- WMo in Imma: r2SCAN meta-GGA colour CIELAB (L*) 80, colour CIELAB (a*) 0.00, colour CIELAB (b*) 1, colour CIELAB (C*) 1
- La4SiBiTe2 in P2/m: r2SCAN+rVV10 energy of formation -1.49 eV per atom
- orthorhombic ruthenium silicide Ru5Si3 in Pbam: r2SCAN meta-GGA permittivity at 633 nm (ε1) 2.9, permittivity at 633 nm (ε2) 26
- cubic lithium copper titanium selenide LiCu3TiSe4 in P-43m: r2SCAN meta-GGA field gradient Vzz (Se) -7.70 ×10²¹ V/m², field gradient's asymmetry (Se) 0.00
- monoclinic Hf-Ru-Ga compound HfRuGa2 in P21/m: r2SCAN meta-GGA permittivity at 633 nm (ε1) 3.7, permittivity at 633 nm (ε2) 20
- tetragonal strontium nickel copper arsenide Sr2Ni3CuAs4 in P-4m2: r2SCAN meta-GGA field gradient Vzz (Sr) 1.13 ×10²¹ V/m², field gradient's asymmetry (Sr) 0.64, quadrupole coupling size (Sr) 8.34 MHz, highest NQR line (Sr) 1.34 MHz, field gradient Vzz (Cu) 0.62 ×10²¹ V/m², field gradient's asymmetry (Cu) 0.00
- trigonal Ta3PoI7 in P3m1: r2SCAN+rVV10 shifted to the HSE06 gap calculated onset above band gap 0.11 eV, onset of direct absorption at 10 per μm 1.70 eV, direct absorption at 589 nm 17 per μm, efficiency of an ideal solar cell 0.5 μm thick by direct absorption 29.5 %
- monoclinic silver magnesium nickel fluoride AgMgNiF6 in C2/c: r2SCAN+U nearest neighbours (Mg–F) 1.93 Å, nearest neighbours (Ni–F) 1.96 Å, nearest neighbours (Ag–F) 2.13 Å